Simulation summary

| compound | symmetry | system | method | α_HSE06(589 nm) [per μm] | electronic contribution to the relative permittivity from HSE06 bands at the independent-particle level | Vd (HSE06 bands) |
|---|---|---|---|---|---|---|
| gadolinium vanadate | #88 | wavelength: 589 | HSE06 with independent particles | 0 | 4.53 | 26.3 |